DFT results

We ran optB88-vdW on the orthorhombic SrH2(001) surface (d_slab = 7.2 Å) (remark: doubtful: it includes the strain energy of another functional's geometry) and found that its surface energy γ is 0.71 J/m². We ran LDA on the cubic MnS(001) surface (space group Fm-3m) (d_slab = 7.4 Å) (remark: not the ground state) and found that its surface energy γ is 0.80 J/m². We ran PBE on the monoclinic Ta4ZrC5(100) surface (space group C2/m) (d_slab = 18.3 Å) (remark: doubtful: it includes the strain energy of another functional's geometry) and found that its surface energy γ is 3.59 J/m². When the beta-Y2Si2O7(110) surface (space group C2/m) (d_slab = 5.4 Å) is calculated with PBEsol, the surface energy γ is 1.14 J/m². When the trigonal YLaO3(11-20) surface (space group P3m1) (d_slab = 7.6 Å) is calculated with optB88-vdW (remark: doubtful: it includes the strain energy of another functional's geometry), the surface energy γ is 1.37 J/m². We ran PBEsol+D3(BJ) on the monoclinic KO3Cl(010) surface (space group P21/m) (d_slab = 8.4 Å) and found that its surface energy γ is 0.41 J/m². When the (100) surface of TaNbP2 (space group Imm2) (10.0 Å film) is calculated with r2SCAN (remark: doubtful: it includes the strain energy of another functional's geometry), the surface energy γ is 2.85 J/m². We ran PBE+D3(BJ) on the monoclinic BiSb3Se3Te3(010) surface (space group Cm) (d_slab = 8.3 Å) (remark: doubtful: it includes the strain energy of another functional's geometry) and found that its surface energy γ is 0.60 J/m². When the (010) surface of Li2PdO2 (space group Immm) (5.7 Å film) is calculated with PBE, the surface energy γ is 0.62 J/m². We ran PBE on the (10-10) surface of CsInI2 (space group P-3m1) (13.4 Å film) and found that its surface energy γ is 0.07 J/m². When the vacancy-ordered double perovskite SnCs2Cl6(111) surface (d_slab = 18.6 Å) is calculated with PBE, the surface energy γ is 0.06 J/m². We ran PBEsol on the trigonal Al3ScN4(11-20) surface (space group P3m1) (d_slab = 6.4 Å) and found that its surface energy γ is 1.86 J/m². We ran SevenNet-l3i5 (machine-learned potential) on the (10-11) surface of NiFe (space group R-3m) (8.5 Å film) and found that its surface energy γ is 1.82 J/m². When the (110) surface of BaFe2S3 (space group Cmcm) (6.8 Å film) is calculated with PBE (remark: doubtful), the surface energy γ is 0.32 J/m². When the D011 Al3Ni(010) surface (d_slab = 7.3 Å) is calculated with EAM (force field), the surface energy γ is 1.44 J/m². When the trigonal Co2Mn(0001) surface (space group P-3m1) (d_slab = 17.6 Å) is calculated with LDA (remark: doubtful), the surface energy γ is 2.76 J/m².